crystal & space group & system & method & remark & result \\
\hline
AlN(0001), with three F for every four top Al atoms & - & C atom (bonded to 3 H and Ga, and to Al of the surface; C-Ga 2.10 Å, C-surface Al 2.08 Å) of intact adsorbed GaMe3, coverage 1.00 per nm² & HSE06 ΔSCF on r2SCAN+rVV10 geometries & not checked against measurements; the slab has an unscreened polarization field; at best metastable, as a reacted form is lower; a bond of the surface opens & C 1s core-level shift (CLS) referenced to C with 3 H and one Ga as bonded neighbors in the free TMGa molecule 0.25 eV \\
one Ar atom on free-standing graphene with a trivacancy & - & in the physisorbed state & RPBE-D3(0) on r2SCAN+rVV10 geometries & - & net spin magnetisation 1 μB \\
SnO$_{2}$ with an amorphous structure & - & reaction Sn-O + HBr → Sn-Br + H-O of one molecule with one Sn-O bond, scission of a representative 2.05 Å bond, with 6 O around the attacked tin and 3 Sn around the leaving oxygen, whose other bonds lie 102° and 130° from it & r2SCAN+rVV10 & a learned potential made the glass; other bonds change too; includes a lasting rearrangement of the glass & zero-point vibrational energy correction for the pre-reactive complex with respect to the separated molecule and glass 0.09 eV; zero-point correction to E$_{TS}$, with the free gas and the empty glass as reference 0.05 eV; ZPE(products) − ZPE(free reactant molecule) − ZPE(empty glass) 0.17 eV \\
the reaction SiH3CH3* → SiH2CH3* + H* on Ru/Si-terminated CsCl-type RuSi(110) precovered with 6.2 CO per nm² & - & 0.97 nm² cell & optB88-vdW//rev-vdW-DF2 & the same calculation in rev-vdW-DF2 missed its lab check on clean surfaces' barriers & activation energy of the reverse reaction from the separately adsorbed products 0.93 eV; E$_{a}$,app (from the gas-phase reactant) -0.27 eV; ΔE$_{TS}$ relative to the clean surface (gas-phase reference for both) 0.84 eV \\
a single Y adatom on bare GaN(10-10) & - & - & transition-state theory on r2SCAN+rVV10 & this method missed its lab check on barriers; the adatom is metastable, as it's lower once it enters or rearranges the surface & Γ$_{hop}$ per path in the second easiest direction at 25 °C 1e-36 s⁻¹; Γ$_{hop}$ per path in the second easiest direction at 100 °C 6.8e-27 s⁻¹; Γ$_{hop}$ per path in the second easiest direction at 250 °C 1.1e-15 s⁻¹; Γ$_{hop}$ per path in the second easiest direction at 400 °C 1.7e-09 s⁻¹ \\
a-SiO$_{2}$ with 4.1 surface OH sites per nm² & - & band of the rock of CH3 bonded to C (mixed with the N-C stretch of CH2 bonded to C and N; C-C stretch of CH3 bonded to C; the 2nd highest in wavenumber of 3 such; one mode per cell) at the reacting site before the step O-H* + O-Hf(NEtMe)3* → (O)2Hf(NEtMe)2* + HNEtMe (earlier: Hf(NEtMe)4 binds at O-H and loses NEtMe as HNEtMe), slab model with a cell area of 1.5 nm² & GGA-PBEsol & not checked against measurements; one small patch, and a learned potential made the glass; rough, from few k-points & sum of the two in-plane components of the infrared intensity per cell 46 km/mol \\
thermal ALD, film: TiN, starting surface: TiN(100), mixed N/Ti termination, pulse sequence: TiF4, (CH3)2NNH2 & - & doses: 10 Pa for 2 s then 100 Pa for 10 s, with 5 s purges & a mean-field microkinetic model on rev-vdW-DF2 (worse than guessing on published processes) & this model missed its lab check; the model lacks some of a nitride's states, so a lack of growth may be false; no growth of TiN; that may be false, as this functional puts deposition too far uphill & net growth per cycle of nitrogen at a deposition temperature of 100 °C 0.00 atoms/nm²; net growth per cycle of titanium at a deposition temperature of 100 °C 0.00 atoms/nm²; net growth per cycle of nitrogen at a deposition temperature of 200 °C 0.00 atoms/nm²; net growth per cycle of titanium at a deposition temperature of 200 °C 0.00 atoms/nm²; net growth per cycle of nitrogen at a deposition temperature of 300 °C 0.00 atoms/nm²; net growth per cycle of titanium at a deposition temperature of 300 °C 0.00 atoms/nm² \\
rhombohedral antimony telluride & R$\bar{3}$m & Ca atom occupying a Sb lattice site, under the most favourable growth conditions for the dopant, Δμ_Ca = -3.83 eV and Δμ_Sb = -0.33 eV relative to the elemental phases & r2SCAN+rVV10 with HSE06 band edges & an unsure finite-size correction; not checked against measurements & defect formation energy of the -1 charge state for E$_{F}$ at the valence band edge 0.36 eV; formation energy with the Fermi level at midgap 0.15 eV \\
one P atom on free-standing monolayer 1H-WS2 with two S vacancies, one in each face and as close as they can be & - & - & transition-state theory on rev-vdW-DF2 on r2SCAN+rVV10 geometries & not checked against measurements; bonds of the sheet break open; only between two bound sites, not for getting free; leaving the opening costs more; rough, by a factor of ten or more; no tunnelling & log10 of the hopping rate in 1/s over the barrier through the sheet, from the landing position at 25 °C -29.4; log10 of the hopping rate in 1/s over the barrier through the sheet, from the landing position at 400 °C -5.9 \\
clean gold (111) surface & - & ordered monolayer of the carboxylic acid C11H5F17O2 (R-COOH → RCOO* + ½ H2, R = 1H,1H,2H,2H-perfluorodecyl), surface density 3.43 molecules per nm², 1 in each cell & optB88-vdW on rev-vdW-DF2 geometries & not checked against measurements; noisy by about 0.05 eV; without the herringbone reconstruction & WF of the uncoated surface 5.49 eV \\
niobium disilicide & P6$_{2}$22 & vacancy-assisted Cd migration, substitutional on the Si site, paired with V_Si & r²SCAN & this method missed its lab check & Q at fixed vacancy concentration 0.72 eV \\
amorphous InGaZnO_x (In/Ga/Zn molar ratio 3/1/1) & - & O atom (bonded to 2 In and 1 Zn; 3.98 Å from the defect) at an O vacancy with one H 2.2 Å away (charge -1; as H on metal; the missing O was bonded to 2 In and 1 Zn; the metals nearest to the vacant site are In at 1.6 Å, Zn at 1.7 Å, In at 2.4 Å, Ga at 3.3 Å and In at 3.5 Å) & r²SCAN & such values missed their lab check; a learned potential made the glass; it may ionize in a larger cell; metals trap two of the electrons, and in HSE06 such forms are almost never as stable as charge +1 & C_Q (e²qQ/h) of ¹⁷O 3.70 MHz; EFG asymmetry parameter η 0.54 \\
amorphous indium zinc oxide with an atomic In:Zn ratio of 2:1 & - & O atom (bonded to 3 In and 1 Zn; 3.19 Å from the defect) at an O vacancy (charge 0; the missing O was bonded to 3 In and 1 Zn; nearest metals In at 2.0 Å, In at 2.1 Å, In at 2.5 Å, Zn at 2.8 Å and In at 3.0 Å) & r²SCAN & not checked against measurements; a learned potential made the glass; it may ionize in a larger cell; with the core hole its sign may differ & ΔE$_{B}$(O 1s, initial state) with respect to the pristine-film O average 0.39 eV; initial-state contribution to the O 1s binding energy shift, referenced to the same atom with no defect present 0.08 eV \\
gaseous Ge(NMe2)3 & - & name: tris(dimethylamido)germanium & binary-encounter-Bethe (BEB) theory on Hartree-Fock orbitals with an ωB97M-V threshold & this method missed its lab check & maximum of the total ionization cross section σ$_{ion}$(E) for electron collisions 26.5 Å² \\
bare monoclinic ZrO2(-111) & - & reaction AlMe2(OiPr) → AlMe(OiPr)* + Me* (dissociative adsorption), 1.33 nm² cell & rev-vdW-DF2//r2SCAN+rVV10 & r2SCAN+rVV10 missed its lab check on barriers & activation energy from the adsorbed state 0.64 eV; ΔE‡ relative to separated reactants -2.28 eV; activation energy of the backward reaction 0.26 eV \\
GaAs(100)-(2×2) terminated by As dimers each carrying one H & - & etch step *Ga + *AsH + HF(g) + HF(g) → *Ga-F + *AsH-H + HF(g) (HF splitting its H-F bond over Ga and AsH, with a second HF as the proton's relay), in-plane supercell area: 1.28 nm2 & HSE06-D3(BJ)//r2SCAN+rVV10 & not checked against measurements & E$_{ads}$ of both molecules together before reaction (negative if bound) -0.78 eV; reaction energy from the separated reactants to the separated products 0.08 eV; reaction energy from the separated reactants to the adsorbed products, before desorption -0.37 eV; product desorption energy 0.45 eV \\
h-boron nitride & - & defect pair of a C atom occupying a N lattice site and a C atom occupying a B lattice site, at the measured lattice, charge +1, spin 1/2, about C2v symmetry, nucleus: C with 2 N at 1.36 Å and 1 C at 1.43 Å, part of the defect, 1.43 Å from the atom with the most spin & DD-PBE0 on HSE06 geometries & - & A$_{iso}$(¹³C) -25.1 MHz; anisotropic ¹³C HFC A$_{aniso}$ (A∥ = A$_{iso}$ + 2A_aniso) -1.13 MHz; Voronoi spin population of the atom 0.023 electrons \\
amorphous indium zinc oxide with an atomic In:Zn ratio of 1:5 & - & H atom (neighbours Zn at 1.60 Å (which has 2 O), Zn at 1.79 Å (4 O), Zn at 2.22 Å (3 O); nearest O at 2.30 and 2.31 Å) at an O vacancy with one H 2.3 Å away (charge -1; as H on metal; the missing O was bonded to 1 In and 4 Zn; the metals nearest to the vacant site are Zn at 1.5 Å, Zn at 1.7 Å, Zn at 2.0 Å, Zn at 2.4 Å and In at 2.4 Å) & HSE06 on r2SCAN geometries & such values missed their lab check, which had only other elements; a learned potential made the glass; it may ionize in a larger cell; metals trap two of the electrons, and in HSE06 such forms are almost never as stable as charge +1 & quadrupolar coupling C_Q(²H) 0.054 MHz; EFG asymmetry parameter η 0.46 \\
amorphous InGaZnO_x (In/Ga/Zn molar ratio 4/1/1) & - & In atom (with a share of the trapped electrons; neighbours O at 2.09, 2.10, 2.21 and 2.29 Å; nearest metal In at 2.97 Å; 1.62 Å from the defect) at an O vacancy (charge 0; the missing O was bonded to 4 In; nearest metals In at 1.6 Å, In at 1.9 Å, In at 2.0 Å, In at 2.7 Å and In at 3.6 Å) & r²SCAN & a learned potential made the glass & increase in s-electron count within the atomic sphere relative to the same atom without the defect 0.09 \\
1.4×10²¹ cm⁻³ O-doped GaAlAs$_{2}$ (P-4m2 host, As-site dopant fraction 6.25%) & - & ordered alloy, periodic array of neutral dopants, at the undoped r2SCAN lattice, site symmetry mm2, no spin-orbit coupling & TASK on r2SCAN geometries & not checked against measurements; another form is close in energy, and other methods may prefer it; the conduction band edge is ill-defined & shift of the lowest majority-spin component of the split CBM relative to the undoped CBM -1.380 eV; spectral weight of the lowest CBM-derived majority-spin level 18 %; majority-spin energy shift due to doping of the second-lowest-lying level of the split conduction band bottom -0.477 eV; SW of the second-lowest conduction-band-edge sublevel, majority spin 19 %; shift on doping of the third-lowest level of the split conduction band edge (majority spin) 0.384 eV; share of spectral weight in the third-lowest sublevel of the split CBM, majority spin 28 % \\
bare wurtzite ZnO(10-10) & - & F atom (in F4W; bonded to W; one of 3 alike) of the adsorbed product of the step WF5* → WF4* + F* (earlier: WF6 dissociates at its bond to F), coverage 0.75 per nm² & HSE06 ΔSCF on r2SCAN+rVV10 geometries & its lab check passed, but had no case like this; the product may have lower forms; less sure, as electrons probably drifted into a level that the hole pulls down & F 1s binding energy (referenced to the vacuum level of the adsorbate-free surface, calibrated to one measured line) 690.63 eV \\
SiH$_{3}$CH$_{3}$* dissociation into SiH$_{2}$CH$_{3}$* and H* on the Si-terminated (112) surface of tetragonal MoSi$_{2}$ with 6.5 preadsorbed Br atoms per nm² & - & periodic surface cell of 1.24 square nanometres & harmonic transition-state theory on RPBE//rev-vdW-DF2 & the surface itself rearranges; the layer has a lower arrangement that the search missed; the layer rearranges into a higher form than its reference, and a lower one may exist; the reactant is unbound in this method, so this means little & log10 of the forward rate coefficient in s⁻¹ at 200 °C -8.7; log10 of the forward rate coefficient in s⁻¹ at 300 °C -5.3; log10 of the forward rate coefficient in s⁻¹ at 400 °C -2.8 \\
Al$_{8}$As$_{7}$Sb & F$\bar{4}$3m & H atom occupying a Sb lattice site, alloy with an ordered atomic arrangement & DD-RSH-CAM & a further charge may be stable & most positive stable charge 2 e \\
nickel & Fm$\bar{3}$m & freestanding (111) thin film (t = 1.8 nm), 9-layer slab at 300 K, current in the [10$\bar{1}$] direction & GGA-PBEsol & not checked against measurements & ballistic conductance per unit width G/W 37.3 G₀/nm; ballistic conductance normalised to cross-sectional area 1.61 ×10¹⁵ S/m²; Sharvin conductance per unit area relative to the bulk value 0.845; (σ/τ)/(σ/τ)_bulk at equal constant τ 0.812; ratio of majority-spin to total ballistic conductance 32 % \\
Ge(100)(2×1) with 0.5 ML OH and 0.5 ML H paired on each dimer, with OH confined to one side of the row & - & adsorbed product of the step O-H* + AlMe3 → O-AlMe2* + CH4, adsorbed at a surface density of 0.78 × 10¹⁴ per cm² & r2SCAN on r2SCAN+rVV10 geometries & the product may have lower forms & E$_{vac}$(with adsorbate) − E$_{vac}$(without adsorbate) 0.34 eV \\
aluminum phosphide & F$\bar{4}$3m & mode I cleavage on (100), interlayer spacing 1.37 Å at the cut, Al termination on one face and P on the other & r²SCAN & may depend on the slab's thickness & maximum local magnetic moment at large rigid separation 0.18 μB \\
AlGa$_{3}$P$_{4}$ & P$\bar{4}$3m & Ru atom occupying a Ga lattice site, alloy with an ordered atomic arrangement & DD-RSH-CAM & - & ZPL energy for electron capture by the +1 charge state 1.47 eV; lattice relaxation energy for electron capture by the +1 charge state 0.23 eV; ⟨ħω⟩ (e⁻ capture, initial q = +1) 34 meV; S (Huang–Rhys, lower bound) for e⁻ capture at q = +1 6.8; classical barrier for nonradiative electron capture in the +1 charge state 1.67 eV; luminescence band maximum for radiative capture of an electron by the defect with charge +1 1.24 eV \\
Ag at the Σ5 (310)[001] symmetric tilt grain boundary in bcc Mo & - & substituting for Mo, 1.27 solute atoms per nm² & PBEsol + Landauer transport & the same calculation in r2SCAN missed its lab check on pure metals' clean boundaries; may not be converged & solute-induced increase in specific grain boundary resistance 0.18 fΩ m²; RA product 0.818 fΩ m²; mean electron reflectance 50.9 %; Landauer conductance per unit cross-sectional area 0.6220 ×10¹⁵ S/m² \\
amorphous In-Zn oxide (In:Zn = 1:3) & - & O atom (neighbours Zn at 1.90 Å (which has 4 O), Zn at 1.94 Å (4 O), Zn at 1.98 Å (4 O), Zn at 2.25 Å (5 O); 2.56 Å from the defect) at interstitial H (charge -1; as H on metal; nearest metals In at 1.8 Å, Zn at 2.5 Å, Zn at 2.6 Å, Zn at 2.7 Å and Zn at 3.2 Å) & LAK ΔSCF on r2SCAN geometries & not checked against measurements; a learned potential made the glass; usually not the lowest form at this charge; without the cell's charged background, about 0.2 eV higher per unit of positive charge & oxygen 1s core-level binding energy minus its mean value in the film without defects -0.72 eV \\
bare anatase TiO$_{2}$(101) surface & - & reaction Ti* + SiBr4(g) → [1 Si in Ti's place]* + TiBr4(g) at a top Ti atom (originally bonded to 5 O), in-plane supercell area: 1.55 nm2 & RPBE//r2SCAN+rVV10 & not checked against measurements & reaction energy of the conversion -0.32 eV \\
Si_3≡C• defect near the interface of SiO$_{2}$ on the polar faces of 4H-SiC & - & 0.8 Å into the 4H-SiC from interface 2, the C face, (000-1), of 4H-SiC against SiO2, total charge -1, reaction: C-H → bare C + H in a nearby bond & HISS & one path at one site in one model; the bonds that change differ from those named; the same calculation in HSE06 missed its lab check & forward energy barrier 3.21 eV; reverse energy barrier 2.52 eV; ΔE$_{rxn}$ 0.69 eV \\
H-decorated O vacancy near the interface of amorphous SiO$_{2}$ on amorphous InGaZnO$_{4}$ & - & 3.1 Å from interface 2 on the amorphous InGaZnO$_{4}$ side & HSE & one site in one model; the glass itself may hold the carrier; the passivant doesn't stay bonded at the defect; an unsure charge correction; its depth differs with its charge; this method missed its lab check & thermodynamic transition level ε(+3/+1) relative to the valence band maximum of amorphous InGaZnO$_{4}$ 2.28 eV \\